Formula  Symmetry  Case  Functional  Remark  Result
isolated system of one neutral rhodium atom and one neutral gold atom  -  lowest electronic state found  scalar-relativistic r2SCAN  -  splitting between the two lowest-energy electron configurations found (R = 0.9 Å) 0.37 eV; splitting between the two lowest-energy electron configurations found (R = 1 Å) 0.02 eV; splitting between the two lowest-energy electron configurations found (R = 1.1 Å) 0.30 eV; splitting between the two lowest-energy electron configurations found (R = 1.2 Å) 0.44 eV; splitting between the two lowest-energy electron configurations found (R = 1.3 Å) 0.12 eV; splitting between the two lowest-energy electron configurations found (R = 1.4 Å) 0.23 eV
GaN  -  rhenium-for-gallium substitution, in its lowest form at each charge  hybrid DFT (HSE06)  not checked against measurements  trap level E_t − E_v (+1/0) 2.86 eV; pressure coefficient of the (+1/0) transition level relative to the valence band maximum 0 meV/GPa; d[E_C − ε(+1/0)]/dP 38 meV/GPa
hydroxylated wurtzite ZnO(0001), with 5.6 bridging OH per nm²  -  C atom (in C2H5Zn; bonded to 2 H, C and Zn) of the adsorbed product of the step O-H* + ZnEt2 → O-ZnEt* + C2H6, coverage 0.92 per nm²  r2SCAN ΔSCF on r2SCAN+rVV10 geometries  its lab check passed, but had no case like this; the slab has an unscreened polarization field; the slab's own field lowers the top's lines by roughly 0.2 eV against the substrate's; the product may have lower forms  C 1s core-level binding energy (CLBE, from the surface's pre-adsorption vacuum level, aligned to one measured peak) 287.17 eV
bare W(110) surface  -  F atom (in C4F3; bonded to C; one of 3 alike) of reacted hexafluorobutadiene (split into 3 × F (on W) and C4F3 (on W)), coverage 0.88 per nm²  PBEsol ΔSCF on r2SCAN+rVV10 geometries  its lab check passed, but had no case like this; other products may be lower  F 1s core-level binding energy relative to E_F (calibrated against one experimental peak) 685.64 eV
amorphous HfO2 with 6.7 OH per nm²  -  reaction HfCl4 → HfCl3* + Cl* at a full inhibitor layer of butylamine (bound by BuNH2 + OH* → C4H10N* + H2O; 4.2 per nm²), less one molecule per cell,, 1.19 nm² cell, gas at 10 Pa  transition-state theory on HSE06-D3(BJ)//r2SCAN+rVV10  not checked against measurements; an unconfirmed saddle; one patch of a glass that a learned potential made; with estimated vibrations  log10 k_fwd (k_fwd in s⁻¹, adsorbed reactant) at 250 °C 8.8
gaseous SnCl2(AsH3)  -  name: (arsine)dichlorotin  PBE0-D3(BJ)//ωB97X-D3(BJ)  not checked against measurements  VIE 9.07 eV; adiabatic ionization energy 8.64 eV; EA (vertical) 0.50 eV; adiabatic electron affinity (anion is a weakly bound complex of fragments) 1.43 eV; vertical electron detachment energy of the weakly bound anionic fragment complex 1.88 eV
the gas-phase reaction SiCl3(CH2CH2CH3) + Si(OCH3)(OSiH3)3 → Si(OSiH3)3(OSiCl2(CH2CH2CH3)) + CH3Cl  -  second reactant: a molecular model of a methoxy group; surface modeled: silica  transition-state theory with Eckart tunneling on PBE0-D3(BJ)//ωB97X-D3(BJ)  not checked against measurements  base-10 logarithm of the limiting high-pressure rate constant k_∞ in cm³ molecule⁻¹ s⁻¹ at 100 °C -50.5; base-10 logarithm of the limiting high-pressure rate constant k_∞ in cm³ molecule⁻¹ s⁻¹ at 200 °C -43.5; base-10 logarithm of the limiting high-pressure rate constant k_∞ in cm³ molecule⁻¹ s⁻¹ at 300 °C -38.8; base-10 logarithm of the limiting high-pressure rate constant k_∞ in cm³ molecule⁻¹ s⁻¹ at 400 °C -35.5
amorphous In-Ga-Zn-O (In:Ga:Zn = 3:2:1)  -  O atom (bonded to 2 In, 1 Ga and 1 Zn; to 1 In, 1 Ga and 1 Zn without the defect; 3.35 Å from the defect) at an O vacancy holding one H (charge -1; as H on metal; the missing O was bonded to 2 In, 1 Ga and 1 Zn; nearest metals Ga at 2.1 Å, In at 2.1 Å, Zn at 2.4 Å, In at 2.5 Å and In at 3.6 Å)  DFT (r2SCAN)  not checked against measurements; a learned potential made the glass; metals trap two of the electrons, and in HSE06 such forms are almost never as stable as charge +1; includes a lasting rearrangement of the glass; without the cell's charged background, about 0.2 eV higher per unit of positive charge; with the core hole its sign may differ  initial-state O 1s core-level shift (CLS) from the mean O binding energy in the defect-free film 0.10 eV; initial-state O 1s core-level shift (CLS) from the same atom's binding energy in the pristine structure 0.22 eV
RhSi  Pnma, No. 62  interstitial nitrogen, under 1 bar each of NH3 and H2, if no compound forms  RPBE on rescaled r2SCAN geometries  not checked against measurements  log₁₀ solubility of N (N/host atomic ratio) at 100 °C -38.0; log₁₀ solubility of N (N/host atomic ratio) at 400 °C -20.7; log₁₀ solubility of N (N/host atomic ratio) at 800 °C -12.5
Si(100)-2×1 with the dangling bond of every dimer atom saturated by one F  -  etch step (*O)(*Si)(*SiF)SiF + HF(g) → (*O)(*Si)SiF2 + *SiHF (HF breaking the Si-Si dimer bond; O inserted in one of its back bonds), 1.18 nm² cell  HSE06-D3(BJ)//r2SCAN+rVV10 with a CCSD(T) cluster correction  r2SCAN+rVV10 missed its lab check on barriers  activation barrier relative to the adsorbed reactants 1.80 eV; ΔE‡ measured from the separated reactants 1.52 eV; E_a,rev 3.51 eV
the aqueous conversion of [VO(C6H5O2)(OH)(H2O)2]⁺ (distorted octahedral, singlet, ligand bound by 1 phenolic O and 1 phenolic OH, protonated at coordinated phenolic O) to [VO(C6H5O2)(OH)(H2O)3]⁺ (octahedral, singlet, ligand bound by 1 phenolic O, protonated at phenolic O)  -  balanced by liquid water; ligand, in any protonation state: catecholate  r2SCAN-D4/SMD//B3LYP-D4 with no outer waters  not checked against measurements  standard Gibbs energy change (ΔG°, 25 °C) 16.1 kJ mol⁻¹
pristine C54 TiSi2(001)  -  surface Ti atom (bonded to 7 Si, and to Cl of the adsorbate; level with the adsorbate-free surface's top heavy atom) beside adsorbed atomic Cl, coverage 0.64 per nm²  r2SCAN on r2SCAN+rVV10 geometries  the thin slab distorts; the surface is metastable, as it has a lower form; includes a rearrangement of the slab; a bond of the surface opens  Bader charge on Ti in the ground state 1.26 e; Bader charge on core-ionised Ti, counting the hole's positive charge 0.87 e